Simulation summary

[PBEsol] Pb₂HgSnSe₄ in P2/m, #10: DOS near EF (about ±0.2 eV) = 0.158 states/eV per atom, GH = 18.67 GPa, E_Hill = 50.49 GPa, Poisson's ratio (Voigt–Reuss–Hill average) = 0.352, longitudinal acoustic velocity (polycrystalline average) = 3.147 km s⁻¹, aggregate shear-wave velocity VS = 1.503 km s⁻¹
[PBEsol] SrAl₂SnO₆ in R3, #146: computed band gap = 2.15 eV
[HSE06] Ta₁₀MoW in C2/m, #12, -1.5% isotropic strain within the (001) plane: volume per atom = 17.4 Å³/atom
[r2SCAN+D3(BJ)] V₃Cu₂ in I4/mmm, #139, at 3 GPa: DOS near EF (about ±0.2 eV) = 0.675 states/eV per atom